Simulation summary

Calculations on MoO$_{2}$Cl$_{2}$* → MoOCl$_{2}$* + O* on Mo(110) precovered with 7.1 CO/nm² (slab cell with a surface area of 1.12 nm²) with harmonic transition-state theory on r²SCAN+rVV10//rev-vdW-DF2 (remark: the same calculation in rev-vdW-DF2 missed its lab check on clean surfaces' barriers; it may split as it lands; may be too fast, as any rise to the separated fragments isn't counted) yield a log10 k$_{fwd}$ (s⁻¹) at 200 °C of 8.6, a log10 k$_{fwd}$ (s⁻¹) at 300 °C of 9.4 and a log10 k$_{fwd}$ (s⁻¹) at 400 °C of 9.9.

With rev-vdW-DF2//r²SCAN+rVV10, we obtain for the reaction Si2H6(g) → SiH3* + SiH3* (dissociative adsorption; SiH3 goes to the Ga atom and SiH3 to the As atom) at the two atoms of one dimer (bare Ga and bare As) on clean GaAs(001)-c(4×4)α (the dimer is the middle one of its block, 1.28 nm² cell) (remark: not checked against measurements) an adsorption energy before reaction (negative if bound) of -0.44 eV and a reaction energy from separated reactants to product of -0.74 eV.